BaIrRhSi2 (space group I-4m2), neutral Ir-on-Si antisite, 25-atom cell, from the pure elements / GGA-PBEsol / energy of formation: 2.53 eV
hexagonal AuNb<sub>4</sub>SiC<sub>2</sub> (space group P-6m2), N atom occupying a C lattice site (N<sub>C</sub>), 1 out of 8 / HSE / density of states within about 0.4 eV of the Fermi energy: 0.362 states/eV per atom
orthorhombic NiPtMoMn (space group Pmmm) / WC (remark: doubtful) / density of states within about 0.4 eV of the Fermi energy: 0.873 states/eV per atom / spin polarisation of the electronic states near the Fermi level: -11.21 % / maximum local spin moment: 1.951 μB
AuAg5Zn6 (space group Cmmm), (010) surface, 19.7 Å film / r²SCAN / avg. NN distance r<sub>NN</sub>: 2.677 Å / extent of the slab's atomic coordinates along the surface normal: 18.03 Å / shortest interatomic contact: 2.636 Å
TiRh3 (space group Pm-3m), (111) surface, 6.6 Å film / r2SCAN+SOC / E<sub>vac</sub> − E<sub>F</sub>: 4.85 eV
hexagonal CaP (space group P-62m) / HSE / median ħω of optical transitions: 4.906 eV
brownmillerite-type In<sub>2</sub>Sr<sub>2</sub>O<sub>5</sub> / B1WC / theoretical largest energy gap near the Fermi level: 2.194 eV / theoretical E<sub>gap</sub> (HOMO-LUMO): 2.194 eV
(100)-oriented orthorhombic Zn<sub>2</sub>MgS<sub>2</sub>Te surface (space group Imm2), film 10.0 angstroms in thickness / HSE / theoretical band gap E<sub>g</sub>: 2.54 eV
tetragonal AlGaAu<sub>2</sub>Ca (space group I-4m2) / SevenNet-0 (machine-learned potential) / C<sub>11</sub>: 57.41 GPa / C<sub>12</sub>: 61.39 GPa / C<sub>13</sub>: 68.26 GPa / C<sub>33</sub>: 108.4 GPa / C<sub>44</sub>: -101.0 GPa
tetragonal AuK<sub>2</sub>Br<sub>4</sub> (space group P4/mmm) / GGA-PBEsol / density of states within about 0.4 eV of the Fermi energy: 0.292 states/eV per atom
tetragonal NbScSi (space group P4/nmm) / LDA (remark: doubtful: the average over energy may be far from the value at the Fermi level itself, and can even change the other way) / density of states within about 0.4 eV of the Fermi energy: 0.804 states/eV per atom
(100)-oriented monoclinic SnAuPd<sub>4</sub> surface (space group C2/m), film 16.7 angstroms in thickness / GGA-PBEsol / E<sub>vac</sub> − E<sub>F</sub>: 4.63 eV
tetragonal HfMnAs<sub>2</sub>O<sub>8</sub> (space group I-4m2) / HSE (remark: not the ground state) / theoretical largest energy gap near the Fermi level: 3.797 eV / theoretical E<sub>gap</sub> (HOMO-LUMO): 3.797 eV / maximum local spin moment: 4.498 μB
Mg3Ga (space group P-6m2), (11-20) surface, 9.5 Å film / HSE / E<sub>vac</sub> − E<sub>F</sub>: 3.50 eV
tetragonal InIr<sub>2</sub>Ti (space group P4/mmm), neutral Ti-on-Ir antisite defect (Ti<sub>Ir</sub>), 32-site supercell / r²SCAN / density of states within about 0.4 eV of the Fermi energy: 0.480 states/eV per atom
cubic EuB<sub>6</sub> (space group Pm-3m) / GGA-PBEsol / density of states within about 0.4 eV of the Fermi energy: 0.978 states/eV per atom / spin polarisation of the electronic states near the Fermi level: 95.22 % / maximum local spin moment: 6.467 μB